Computed values

## C$_{4}$H$_{12}$Br$_{4}$FeP [F$\bar{4}$3m, cubic], biaxial ε$_{∥}$ = +2%, (001) plane
r2SCAN+D3(BJ) results
lowest zone-center optical phonon frequency (negative if imaginary): 35.28 1/cm

## Mg$_{2}$InO$_{4}$ [I4/mmm, tetragonal]
MACE-MPA-0 (machine-learned potential) results
lowest zone-center optical phonon frequency (negative if imaginary): -264.8 1/cm

## AgInSn$_{5}$ [P4/mmm, tetragonal]
PET-MAD-S 1.6 (machine-learned potential) results
lowest zone-center optical phonon frequency (negative if imaginary): -27.85 1/cm

## LiN3 [R-3m], +1.12% shear strain between [0001] and [1-100]
DFT (PBEsol) results
lowest zone-center optical phonon frequency (negative if imaginary): 110.6 1/cm
average electronic part of the relative permittivity: 2.831
direction-averaged n(0): 1.683

## monoclinic ferrocene (C$_{10}$H$_{10}$Fe), at 1 GPa
rVV10 results
lowest zone-center optical phonon frequency (negative if imaginary): 53.64 1/cm

## V3Co4Ge4 [Immm]
PET-OMat-S (machine-learned potential) results
lowest zone-center optical phonon frequency (negative if imaginary): -63.78 1/cm

## TaCoNiPt [F$\bar{4}$3m, cubic]
EAM (force field) results
lowest zone-center optical phonon frequency (negative if imaginary): 125.9 1/cm

## RhAgIr$_{6}$ [P4/mmm, tetragonal]
hybrid DFT (HSE06) results
lowest zone-center optical phonon frequency (negative if imaginary): 97.02 1/cm